Computed values

Q: What does DFT-r2SCAN give for a (10$\bar{1}$0) thin film of CoPt$_2$O$_6$ (roughly 13 angstroms thick, using the ordered phase's crystallographic axes, outermost oxygen atoms replaced by sulfur)?
A: The density of states within about 0.2 eV of the Fermi level is 0.288 states/eV per atom, the spin polarisation near the Fermi level is -91.08 % and the largest spin moment on one atom is 2.868 μB.

Task: estimate the PET-OMAD-S (machine-learned potential) result for the (110) surface of MgTaRu2 (Fm-3m) (4.4 Å film).
Answer: surface energy 2.2 J/m²